Computed values

compound & symmetry & system & method & remark & result \\
\hline
Ga3InP2As2 & #8 & (010) surface, 8.0 Å thick film & HSE06@PBE & - & theoretical E_gap 1.79 eV \\
Sn2In4Au3 & #119 & (100) surface, 7.0 Å thick film & DFT-r2SCAN & doubtful & DOS within ~0.2 eV of EF 0.486 states/eV per atom \\
Ti6O & #163 & Se substituting for O, 1 out of 6 & DFT-r2SCAN & - & DOS within ~0.4 eV of EF 0.779 states/eV per atom \\
Y4Rh3Bi8 & P-4m2 & neutral Y-on-Rh antisite (site 2 of 3), 30-atom cell & DFT-HSE06 & - & DOS within ~0.4 eV of EF 0.501 states/eV per atom \\
Bi2Ca2RbCs & #99 & neutral native Bi interstitial, 24-atom supercell, referenced to the pure elements & DFT-PBEsol & - & formation energy 1.03 eV \\
antifluorite Li2O & - & Sb substituting for Li, 1 out of 16 & DFT-HSE06 & - & substitution energy 6.26 eV \\
CoFe5Ti7 & #8 & - & DFT-PBEsol & - & average distance between Co and its 12 nearest neighbours 2.592 Å; average distance between Fe and its 12 nearest neighbours 2.595 Å \\
AgRuF6 & #163 & Ir substituting for Ru, 1 out of 6 & DFT-PBEsol & - & total spin moment per cell 17 μ_B; highest spin magnetic moment among all atomic sites 1.665 μ_B \\
CuHg2GaTe2S2 & C2 & - & DFT-r2SCAN & - & ρ 6.710 g/cc; avg. NN distance rNN 2.457 Å; lattice constant a 13.47 Å; length of lattice vector b 5.929 Å; unit-cell edge length c 5.857 Å; β (conventional cell) 115.4 ° \\
La2Ag2SiSn & #156 & - & DFT-r2SCAN & doubtful: it includes the strain energy of another functional's geometry & E_form -0.64 eV/atom \\
AgSbGa2S5 & - & Sn substituting for Sb in a sheet, 1 out of 4 & DFT-r2SCAN & doubtful & work function 4.08 eV \\
K3BP2 & C2/c & - & DFT-PBEsol & - & E_form -0.37 eV/atom \\